Computed values

Q: What does MACE-MPA-0 (machine-learned potential) give for tetragonal Mo4Fe in I4/m, tetragonal?
A: The wavenumber of the lowest-lying optical phonon at the Brillouin zone centre (negative if imaginary) is 124.2 1/cm.